Calculated properties

With PET-OMat-S (machine-learned potential), we obtain for cubic perovskite cesium cadmium fluoride (remark: without LO-TO splitting) an ω_max(Γ) of 339 cm^-1.

With PBE, we obtain for niobium pentoxide [C2/m] a lattice parameter a of 8.541 angstrom, a unit-cell parameter b of 6.729 angstrom, a density of 3.448 g/cm3, an average nearest-neighbor distance ⟨dNN⟩ of 1.864 angstrom and a lattice parameter β (conventional cell) of 130.0 deg. In the lab, Nb2O5 (phase not stated) shows a density of 4.47 g/cm³ (theoretical (fully dense)).

With PBEsol, we obtain for HfSi₂N₄ [R3m] (-1% (11-20) biaxial strain) an average volume per atom of 10.0 A^3/atom.

With SCAN, we obtain for a sheet of BiSbS3 (remark: doubtful) an electron affinity (EA) of 5.19 eV.

With PBEsol, we obtain for InGa₃Al₂P₆ [P3m1] a polycrystalline transverse sound velocity of 3.481 km s⁻¹ and a Debye characteristic temperature from elastic data of 417.5 K.

Calculations on SrCaHf₂O₆ [P4/mmm] with MACE-MPA-0 (machine-learned potential) yield an average volume per atom of 14.0 A^3/atom.

Calculations on 1T-tin diselenide (at a pressure of 1 GPa) with PBE+D3(BJ) yield a change in cell volume of -2.998 %.

With r2SCAN+rVV10, we obtain for Pb2ZrTiO6 [P4/mmm] (at 3 GPa) an average volume per atom of 13.1 A^3/atom.